## half-Heusler RhSnTa, under biaxial strain of +4.5% in the (001) plane, other dimensions fixed
N12 results
E(ε) − E(0): 84.30 meV atom⁻¹
direction-averaged in-plane stress σ_ip (positive for tension): 14.38 GPa

## MnFeInGa (Pmmm)
DFT-LDA results
remark: doubtful: it includes the strain energy of another functional's geometry
mixing enthalpy with respect to P4/mmm MnFeGa2 and P4/mmm MnFeIn2: 52.84 meV atom⁻¹

## Pt5Mg intermetallic (No. 123)
HSE12 results
remark: without LO-TO splitting
highest phonon wavenumber at q = 0 (without LO–TO splitting): 308 cm^-1

## ClF3PdRb2 (No. 38)
r²SCAN+D3(BJ)-ATM results
mean atomic volume: 21.9 Å³/atom

## TiIrAg2 (P4/mmm)
rMS-RPBEl results
calculated E_gap: 0.00 eV

## tantalum diselenide (TaSe2) (No. 166)
r²SCAN+rVV10 results
calculated E_gap: 0.00 eV
lab value: TaSe2 (phase not stated): band gap = 0 eV (a metal, no gap)

## Ta5W (P4/mmm)
WC results
density of states within about 0.2 eV of the Fermi energy: 1.125 states/eV per atom

## IKO6Pt (No. 149), (11-20) plane strained biaxially by -0.75%
SCAN+rVV10 results
calculated E_gap: 2.51 eV